Calculated properties

| Crystal | Space group | Case | Theory | Remark | Result |
|---|---|---|---|---|---|
| BaBi2O4 | #12 | La substituting for Ba, growth conditions giving the lowest defect formation energy | r2SCAN+rVV10 with HSE06 band edges | further charges may be stable | ΔEf(q = +1) with the Fermi energy at the VBM -2.09 eV; ΔEf(q = 0) with the Fermi energy at the VBM 1.60 eV |
| Hf2N2Se | #194 | O substituting for N, growth conditions giving the lowest defect formation energy | r2SCAN with HSE06 band edges | further charges may be stable | ΔEf(q = +1) with the Fermi energy at the VBM -1.25 eV; ΔEf(q = 0) with the Fermi energy at the VBM 0.21 eV |
| ilmenite-type ZnGeO3 | - | Zn vacancy defect, growth conditions giving the lowest defect formation energy | r2SCAN with HSE06 band edges | further charges may be stable | ΔEf(q = +3) with the Fermi energy at the VBM 1.36 eV |
| Sr2GeO4 | Fddd | interstitial O, in the growth that favours it most | r2SCAN with HSE06 band edges | - | ΔEf(q = +1) with the Fermi energy at the VBM 1.07 eV |